DFT results

Au5 Cu6 Pt1 (Immm, orthorhombic), neutral Cu vacancy (VCu) (next to 6 Au, 4 Cu and 2 Pt), 36 atoms per supercell, pure elements as reference / r2SCAN meta-GGA / energy of formation 0.73 eV
Ge2 Nb1 (P6422, hexagonal), neutral Ge vacancy (VGe), Ge-rich limit, 27-atom supercell / r2SCAN meta-GGA / energy of formation 1.55 eV
Mg1 Ni4 Y1 (F-43m, cubic), neutral Mg vacancy (VMg), 24 atoms per supercell, pure elements as reference / r2SCAN+rVV10 / energy of formation 1.43 eV
Au1 N2 Si1 Ti4 (P-6m2, hexagonal), neutral N-on-Si antisite (NSi), 32 atoms per supercell, pure elements as reference / DFT (PBEsol) / energy of formation 1.31 eV
As6 Ga6 In1 Sb1 (Cm, monoclinic), neutral As-on-Ga antisite (AsGa) (site 6 of 6), 42 atoms per supercell, pure elements as reference / r2SCAN meta-GGA / energy of formation 2.10 eV
Ca8 Sb5 Te1 (I-4, tetragonal), neutral Sb vacancy (VSb) (site 1 of 2), 28 atoms per supercell, pure elements as reference / DFT (PBEsol) / energy of formation 1.58 eV
Sn2Ge3 (I41), neutral Ge interstitial, 30-atom cell, Sn-rich / LAK (remark: doubtful: it includes the strain energy of another functional's geometry) / energy of formation 3.83 eV
Ga4 Sc1 V2 (I4/mmm, tetragonal), neutral Ga vacancy (Vac_Ga), 28 atoms per supercell, pure elements as reference / r2SCAN+D3(BJ)-ATM / energy of formation 2.58 eV